Computed values

[BEEF-vdW on rescaled rev-vdW-DF2 geometries] Ti in place of one Ni atom in the top plane of the ferromagnetic Ni(100) surface (remark: the same calculation in rev-vdW-DF2 missed its lab check on pure metals): substitution energy of Ti for Ni relative to solid Ti and ferromagnetic bulk Ni = -1.33 eV, impurity segregation energy, E(this site) − E(same site type 5.2 Å deep) = 0.13 eV
[r2SCAN meta-GGA] N occupying the oxygen site in amorphous 1:4:1 In-Ga-Zn oxide, at an O site originally bonded to Ga at 1.87 Å, Ga at 2.10 Å, In at 2.18 Å (remark: a learned potential made the glass; not checked against measurements, and a related check on crystals missed; the RPA puts such levels lower in energy; one site in one model): (+1/−1) charge transition level below the CBM = 0.80 eV
[HSE06 + transition-state theory with a kT/h prefactor] missing O atom near the interface of amorphous SiO₂ with amorphous InGaZnO₄, 2.2 Å into the amorphous InGaZnO4 from interface 2, total charge +1, reaction: H in the O vacancy → the vacancy + H on a nearby anion (remark: one path at one site in one model; not checked against measurements): common logarithm of the forward rate coefficient in s⁻¹, with zero-point correction, at 125 °C = -2.7, common logarithm of the forward rate coefficient in s⁻¹, with zero-point correction, at 400 °C = 3.9
[rev-vdW-DF2] surface reaction COOH_ads → COH_ads + O_ads on single-crystal Cu(111) (remark: this method missed its lab check; probably too high; only an estimate, as no saddle converged): intrinsic activation energy of the surface step, from the adsorbed reactant = 2.15 eV
[r2SCAN + defect scattering theory] Ni₃Si (Pm3̄m) (remark: not checked against measurements; may not be converged with the cell's size): ρ_0 per at.% excess Si (dilute limit, Si_Ni antisites) = 49.4 μΩ-cm
[HSE06 hybrid DFT] near-interface N DB (backed by 2 Si) in the SiO₂/Si₃N₄ stack, 2.9 Å into the amorphous Si3N4 from interface 2 (remark: one site in one model; shallow levels aren't counted): equilibrium trap charge state with E_F at E_v of a-Si₃N₄ = 0.00 e, stable charge state with the Fermi level at the conduction band minimum of a-Si₃N₄ = -1 e
[PBE0-D3(BJ)] gaseous [AlH2Br]2: d_min(Al-H), central atom to ligand = 1.571 Å, max. Al-H bond length (central atom to ligand) = 1.731 Å, d_min(Al-Br), central atom to ligand = 2.250 Å, max. Al-Br bond length (central atom to ligand) = 2.465 Å, IAO charge on the central Al = 0.66 e, atoms-in-molecules (AIM) charge of the central Al atom = 2.25 e
[optB88-vdW//r2SCAN+rVV10] methylated a-SiO₂ representing SiOCH, with surface densities of 2.8 nm⁻² for Si-CH₃ and 1.4 nm⁻² for OH, reaction O-H* + MoOCl4 → O-MoCl4(OH)*, 1.45 nm² cell (remark: not checked against measurements; one patch of a glass that a learned potential made; the slab may have a lower form): energy of the adsorbed products relative to the separated reactants = -0.11 eV
[r2SCAN meta-GGA] InGaZnO₄ (amorphous), In atom (bonded to 6 O; 2.85 Å from the defect) at interstitial H (charge -1; as a hydroxyl; nearest metals Ga at 2.6 Å, Zn at 2.6 Å, Zn at 2.8 Å, In at 2.9 Å and In at 3.1 Å) (remark: such values missed their lab check, which had only other elements; a learned potential made the glass; metals trap two of the electrons, and in HSE06 such forms are almost never as stable as charge +1): ¹¹⁵In nuclear quadrupole coupling constant (C_Q) = 164 MHz, asymmetry parameter η of the electric field gradient tensor = 0.55
[rev-vdW-DF2] Hf(OtBu)4 adsorbed on Mo(110), with half a layer of O in threefold hollows (2×1), coverage 0.55 per nm², intact (remark: not checked against measurements; at best metastable, as a reacted form is lower in r2SCAN+rVV10): adsorption energy E_ads (negative = exothermic) = -1.10 eV
[r2SCAN+rVV10] atomic H adsorbed on GaN(0001), with three Cl for every four top Ga atoms, coverage 0.95 per nm² (remark: the slab has an unscreened polarization field; a bond of the surface opens): surface deformation energy = 2.09 eV, adsorbate-surface interaction energy E_int at the adsorbed geometry = -3.00 eV, nonlocal dispersion contribution to the adsorption energy = 0.00 eV, adsorption-induced change in zero-point energy = 0.29 eV, harmonic wavenumber of the highest-frequency adsorbate mode = 3042 cm⁻¹
[r2SCAN ΔSCF on r2SCAN+rVV10 geometries] Si0.5Ge0.5(100)-(2×1), with one H on each dimer atom, C atom (in C2H5; bonded to 3 H and C) of reacted AlEt3 (split into C4H10Al (on Ge) and C2H5 (on Si)), coverage 0.82 per nm² (remark: not checked against measurements; one random arrangement of the alloy; other products may be lower): C 1s core-level shift with respect to C bound to 3 H and one C in gas-phase triethylaluminum = -0.37 eV, initial-state part of the C 1s shift (relative to C bonded to 3 H and C in gaseous AlEt3) = 1.13 eV, final-state (screening) part of the C 1s shift (relative to C bonded to 3 H and C in gaseous AlEt3) = -1.50 eV
[ωB97M-V/SMD//B3LYP-D4] Si–H bond-breaking reaction of the model silicon cluster SiH(SiH₃)₂-H with H₂F₃⁻ in water, 3 further explicit waters, etchant at 1 mol/L, associative path (remark: this method missed its lab check): maximum Gibbs energy rise from the reactants or any minimum to a later transition state at 25 °C = 80.4 kJ/mol, log10 of the per-bond transition state theory rate in s⁻¹ at 25 °C in 1 M etchant = -1.3, log k_2 (Eyring, per bond, k_2 in M⁻¹ s⁻¹, 25 °C, infinite dilution) = -1.3
[r2SCAN with semicore states] non-crystalline In-Zn oxide of metal composition In:Zn = 1:1, In atom (bonded to 6 O at 2.15 to 2.39 Å), defect-free, quenched sample 1 (remark: such values missed their lab check, which had only other elements; a learned potential made the glass): ¹¹⁵In nuclear quadrupole coupling constant (C_Q) = 161 MHz
[B2GP-PLYP-D3(BJ)//ωB97X-D3(BJ)] the gas-phase dissociative electron attachment e⁻ + Hf(CH2Ph)Cl3 → HfCl3 + CH2Ph⁻ (remark: not checked against measurements): thermochemical threshold at 0 K = 2.30 eV
[harmonic transition-state theory on optB88-vdW//rev-vdW-DF2] the reaction RhCp(CO)2* → Rh(cyclo[CCHCHCHCH])(CO)2* + H* on Rh(111) precovered with 1.3 (Cp) per nm², 1.57 nm² cell (remark: the same calculation in rev-vdW-DF2 missed its lab check on clean surfaces' barriers; the barrier may be too high, as the path starts above the reactants' lowest state; may be too fast, as any rise to the separated fragments isn't counted): common logarithm of the reaction probability per surface collision from the gas phase at 300 °C, layer blocking not included = 0.0